DFT results

amorphous Si3N4 with 4.3 NH2 and 4.3 NH per nm², reaction [C2H3O2]* + Ru(PhEt)(Et-chd) → [C2H3O2]Ru(PhEt)* + Et-chd (Ru(PhEt)(Et-chd) = (1-ethyl-1,4-cyclohexadiene)(ethylbenzene)ruthenium) at a full inhibitor layer of acetic acid (bound by AcOH + NH2* → C2H3O2* + NH3; 4.3 per nm²), 1.16 nm² cell, gas at 10 Pa by transition-state theory on HSE06-D3(BJ)//r2SCAN+rVV10 (remark: not checked against measurements; crowded by its periodic images; from a constrained structure, not a true saddle; its edge-sharing tetrahedra may be unusually reactive; one patch of a glass that a learned potential made; the products lie above the transition state; the slab has a lower form; with estimated vibrations) -> Arrhenius activation energy of the reaction from the adsorbed state at 250 °C 2.61 eV, log10 of the first-order rate constant for reaction of the adsorbed species, in s⁻¹, at 250 °C -9.6
the reactant complex of the gas-phase protolysis ZnCl2 + HN(CH3)2 → Zn(N(CH3)2)Cl + HCl, singlet by PW6B95-D3(BJ)//ωB97X-D3(BJ) (remark: not checked against measurements) -> enthalpy change from the free reactants at 298 K -101.5 kJ/mol